First-principles data

Task: estimate the HSE result for IrIn4 in Im-3m (on the lattice of FeIn4).
Answer: theoretical band gap 0.00 eV

Q: What does rVV10 give for Hf2ReS3Se3 in Cm (+1% biaxial strain in the (001) plane)?
A: The theoretical band gap is 0.00 eV.

Task: estimate the GGA-PBEsol result for CoNiInSb in Pmma (biaxial ε_∥ = -3%, (100) plane).
Answer: theoretical band gap 0.00 eV

Q: What does B1WC give for TeSeO4 in Pmmn?
A: The theoretical band gap is 3.34 eV.

Task: estimate the HSE result for chalcopyrite copper aluminum telluride (+1.6% strain along [100], no Poisson relaxation).
Answer: theoretical band gap 2.13 eV
Experimentally, unstrained CuAlTe2 (I-42d) has a band gap of 2.06 eV.

Q: What does HSE give for CaNi2Sb2 in I4/mmm?
A: The theoretical band gap is 0.00 eV.

Task: estimate the HSE result for Ag5Al in Cmmm (on the lattice of Pt5Al).
Answer: theoretical band gap 0.00 eV

Task: estimate the HSE06+D3(BJ) result for HfTi2Te6 in P-31m.
Answer: theoretical band gap 0.00 eV